Formula & Space group & Case & Functional & Remark & Surface energy σ [J/m2] \\
\hline
BiPd & P63/mmc & (10-10) surface, 11.1 Å film & PBEsol & - & 0.80 \\
hexagonal LaAuGe & P6₃mc & (112̄0) facet, 9.0 Å thick film & WC & doubtful: it includes the strain energy of another functional's geometry & 1.40 \\